r²SCAN predicts that LuTiO3Cl [No. 12] has a density of 5.85 g/cm³ and an energy above competing phases of -9 meV/atom.

r²SCAN predicts that Ti3GeC2 [P63/mmc] has a density of 5.42 g/cm³, an energy above competing phases of -9 meV/atom, a cohesive energy of 6.48 eV/atom and a states at Fermi level of 0.33 per eV per atom. As measured, it has a density of 5.55 g/cm³.

r2SCAN+U gives ZnCr2O4 [Fd-3m] a density of 5.36 g/cm³ and an energy above competing phases of -66 meV/atom. Measurements on it find a density of 5.3 g/cm³ (cubic, 288 K).

PBEsol gives Er3AuGeS7 [No. 173] a density of 7.01 g/cm³.

r2SCAN+rVV10 predicts that RaSrAs2 [No. 189] has a density of 5.54 g/cm³, an energy above competing phases of 18 meV/atom and a cohesive energy of 3.64 eV/atom.

r²SCAN gives Cd4P2Se [No. 137] a density of 5.55 g/cm³, an energy above competing phases of 26 meV/atom and a cohesive energy of 2.24 eV/atom.

PBEsol predicts that Pd4HgIn3 [No. 229] has a density of 11.80 g/cm³ and a states at Fermi level of 0.34 per eV per atom.

r²SCAN gives tetragonal Na3PO4 (non-spin-polarized) a density of 2.79 g/cm³ and a cohesive energy of 4.62 eV/atom. Measurements on Na3PO4 (P-421c) find a cohesive energy of 3550.7 kJ/mol (enthalpy of atomisation at 298 K).

r²SCAN predicts that Mg2TlAl [No. 225] has a density of 5.35 g/cm³, an energy above competing phases of 123 meV/atom, a cohesive energy of 2.20 eV/atom and a states at Fermi level of 0.31 per eV per atom.

r2SCAN+rVV10 predicts that Ba2ZnCl6 [No. 189] has a density of 3.60 g/cm³, an energy above competing phases of 121 meV/atom and a cohesive energy of 3.93 eV/atom.

r2SCAN+rVV10 gives LuTe5 [P4/nmm] a density of 7.35 g/cm³, an energy above competing phases of 70 meV/atom, a cohesive energy of 3.43 eV/atom and a states at Fermi level of 0.36 per eV per atom.

r²SCAN predicts that AsSeI [No. 156] has a density of 5.16 g/cm³, an energy above competing phases of 52 meV/atom and a cohesive energy of 2.35 eV/atom.

r²SCAN gives RaBaN2H2 [P4mm] a density of 5.94 g/cm³, an energy above competing phases of 4 meV/atom and a cohesive energy of 3.62 eV/atom.

r²SCAN gives Ca2NiN2 [I4/mmm] a density of 3.62 g/cm³, an energy above competing phases of -55 meV/atom and a cohesive energy of 4.53 eV/atom.

r²SCAN predicts that ZnBeGeO4 [No. 62] has a density of 5.37 g/cm³, an energy above competing phases of 49 meV/atom and a cohesive energy of 5.01 eV/atom.

r2SCAN+rVV10 gives Cs2PbGeBr6 [No. 99] a density of 4.55 g/cm³, an energy above competing phases of 25 meV/atom and a cohesive energy of 3.10 eV/atom.

r²SCAN gives SrCaSi [No. 129] a density of 2.56 g/cm³, an energy above competing phases of 60 meV/atom and a cohesive energy of 3.34 eV/atom.

r2SCAN+rVV10 predicts that Nb2Pd5Te5 [C2] has a density of 7.73 g/cm³ and a cohesive energy of 4.38 eV/atom.

r²SCAN predicts that SrNiPF [No. 129] has a density of 4.92 g/cm³, an energy above competing phases of -6 meV/atom, a cohesive energy of 4.82 eV/atom and a states at Fermi level of 0.36 per eV per atom.

r2SCAN+rVV10 gives CsBi2ClF6 [No. 44] a density of 6.27 g/cm³, an energy above competing phases of 37 meV/atom and a cohesive energy of 3.82 eV/atom.

r2SCAN+rVV10 gives Rb4(N3)3I [No. 139] a density of 3.22 g/cm³, an energy above competing phases of 25 meV/atom and a cohesive energy of 3.85 eV/atom.

r2SCAN+rVV10 predicts that Hf3Ni2Ge3 [Cmcm] has a density of 11.49 g/cm³, an energy above competing phases of 24 meV/atom, a cohesive energy of 6.02 eV/atom and a states at Fermi level of 0.44 per eV per atom.

r²SCAN predicts that LiCdScF6 [No. 163] has a density of 4.09 g/cm³, an energy above competing phases of 21 meV/atom and a cohesive energy of 4.74 eV/atom.

r2SCAN+rVV10 gives Ba4AcSbTe4 [I4/mmm] a density of 5.56 g/cm³, an energy above competing phases of 24 meV/atom and a cohesive energy of 4.52 eV/atom.

LDA gives YSbTe4 [No. 129] a density of 7.11 g/cm³ and a states at Fermi level of 0.25 per eV per atom.

r²SCAN gives RbBaLuF6 [No. 149] a density of 4.59 g/cm³, an energy above competing phases of 111 meV/atom and a cohesive energy of 5.30 eV/atom.

r²SCAN gives CaHg3 [No. 194] a density of 10.85 g/cm³, an energy above competing phases of -39 meV/atom, a cohesive energy of 1.30 eV/atom and a states at Fermi level of 0.41 per eV per atom.

r²SCAN gives α-SrTa2O6 a density of 7.63 g/cm³, an energy above competing phases of -30 meV/atom and a cohesive energy of 7.16 eV/atom.

optB86b-vdW predicts that Li4PdPt3 [P-6m2] has a density of 10.93 g/cm³, an energy above competing phases of -3 meV/atom and a states at Fermi level of 0.30 per eV per atom.

r²SCAN gives ZrAu3 [No. 59] a density of 15.51 g/cm³, an energy above competing phases of -20 meV/atom, a cohesive energy of 4.51 eV/atom and a states at Fermi level of 0.49 per eV per atom.

r2SCAN+rVV10 predicts that Na5PS4Br2 [No. 38] has a density of 2.44 g/cm³, an energy above competing phases of 59 meV/atom and a cohesive energy of 3.29 eV/atom.

r2SCAN+rVV10 gives La2BeN2 [No. 139] a density of 6.43 g/cm³, a cohesive energy of 5.65 eV/atom and a states at Fermi level of 0.428 per eV per atom.